Calculations on single-layer PbI2 contacted by Au(111) with r²SCAN+rVV10 with HSE06 band edges (remark: this method failed a lab check: a barrier's change between two contacts, against spectra) yield an electron barrier of 0.144 eV.